Calculated properties

crystal & space group & system & functional & remark & result & experimental value \\
\hline
NaLaZr2O6 & Amm2 & - & MS2 & doubtful: it includes the strain energy of another functional's geometry & formation energy -3.25 eV/atom & - \\
CdS3Se3Zn5 & Cm & -1.5% (001) biaxial strain & Stillinger-Weber (force field) & - & mean atomic volume 21.8 Å³ per atom & - \\
MnNiO5Sr2 & Ima2 & - & PBE+U & - & magnetic moment per atom 0.56 μB per atom & - \\
orthorhombic cadmium metastannate & - & uniaxially strained by +2.25% along [010] & DFT (PBE) & - & CBM effective mass 0.13 m₀ & - \\
CuF4Sb & Cmmm & at a pressure of 6 GPa & DFT-LDA & - & mean atomic volume 13.3 Å³ per atom & - \\
AsLaTe3 & P2_1/m & - & DFT-LDA & - & formation energy -0.73 eV/atom & - \\
Heusler GeMnPd2 & Fm-3m & +3% (001) biaxial strain & TPSS & - & magnetic moment per atom 1.01 μB per atom & unstrained GeMnPd2 (L2_1, Fm-3m): saturation moment per atom = 0.8 μB (additional phase present) \\
BGaNSb & R3m & - & rev-vdW-DF2 & - & average DOS within approximately ±0.2 eV of the Fermi level 0.141 states/eV per atom & - \\